{"compound": "a single Zr adatom at a B step (with a triangular microfacet) of Ir(111)", "method": "transition-state theory on RPBE with r2SCAN+rVV10's prefactor", "remark": "the same calculation in r2SCAN+rVV10 missed its lab check on barriers", "hopping rate per path along the step edge, at its foot, at 25 °C [s⁻¹]": 6200, "hopping rate per path along the step edge, at its foot, at 100 °C [s⁻¹]": 310000, "hopping rate per path along the step edge, at its foot, at 250 °C [s⁻¹]": 2.7e+07, "hopping rate per path along the step edge, at its foot, at 400 °C [s⁻¹]": 3.3e+08}